DFT results

According to PET-OMat-S+D3(BJ) (machine-learned potential), a neutral Y vacancy in Na2YScSe4 in P2/m (32-atom cell, from the pure elements) has a formation energy of 8.1 eV. At the vdW-DF2 level, a neutral Li interstitial in HgNO3I in Pnma (48-atom cell, from the pure elements) (remark: doubtful: it includes the strain energy of another functional's geometry) shows a formation energy of -1.8 eV. According to GGA-PBEsol, $\mathrm{Zn_{i}}^{0}$ in trigonal SrZn$_2$P$_2$ in No. 164 (30-site supercell, all Δμ = 0 relative to the elemental phases) has a formation energy of 2.1 eV. According to GGA-PBEsol, a neutral Cu-on-Sn antisite (3-fold site) in ZrCuSn in P31m (27-atom cell, from the pure elements) has a formation energy of 1.0 eV.